GFN1-xTB (tight binding) predicts that beta-trisilicon tetranitride (space group P63/m, no. 176) (+4.5% uniaxial deformation along [11-20], cell otherwise fixed) has a strain-induced change in total energy of 22.18 meV atom⁻¹ and an axial stress under uniaxial loading (tensile positive) of 13.65 GPa.

DFT (r2SCAN) gives cubic BaTiO3 (space group Pm-3m) (-3.6% uniaxial strain along [110], other dimensions held) a strain-induced change in total energy of 19.33 meV atom⁻¹ and an axial stress under uniaxial loading (tensile positive) of -14.06 GPa.